Simulation summary

Formula  Space group  Functional  Remark  Result
Y3TiO6  R3  r²SCAN  -  largest spin moment on one atom 0.727 μB
Sc2InSe  P63/mmc  sX-LDA  -  density of states within about 0.2 eV of the Fermi level 0.499 states/eV per atom
Ga5Al2P3Sb4  R3m  PET-OMat-S (machine-learned potential)  -  formation energy -0.22 eV/atom
HfVSe2Te2  Cm  DFT-LDA  doubtful  density of states within about 0.2 eV of the Fermi level 0.564 states/eV per atom